Calculated properties

Calculations on the (010) facet of disilicon dinitride oxide (Si2N2O) (space group #36) (11.1 Å thick layer) with DFT-PBE yield an ionization energy of 6.57 eV.